Computed values

Within DFT (r2SCAN), Al₃Pt₂Sc in P6/mmm (at the lattice parameters of YPt₂Al₃) is found to have a DOS within ~0.2 eV of EF of 0.426 states/eV per atom, a direction-averaged Drude plasma frequency of 4.941 eV, an intraband plasma energy for polarisation parallel to the basal plane of 4.599 eV, an ωp ∥ c of 5.563 eV, a product of resistivity and electron mean free path, averaged over directions of 13.90 10⁻¹⁶ Ω m² and a ρλ perpendicular to the c-axis of 13.78 10⁻¹⁶ Ω m².
Within DFT (PBEsol), GaZn₂CaSi in I4mm (at the lattice parameters of SrZn₂GaSi) is found to have a DOS within ~0.2 eV of EF of 0.231 states/eV per atom.